* oxidation of the Si-Si bond in the Si(OH)3-Si(GeH3)3 cluster (a model for SiGe) by CH3C(O)OOH in aqueous medium, extra explicit H2O: 3, etchant: 1 mol/L, reaction type: multistep oxidation: ωB97M-V/SMD//B3LYP-D4 (remark: this method missed its lab check; the change with temperature is unreliable) Gibbs energy barrier at 80 °C (largest rise from the reactants or any minimum reached first) 83.3 kJ/mol, log10 of the Eyring rate per bond in s⁻¹ (80 °C, 1 mol/L of etchant) 0.5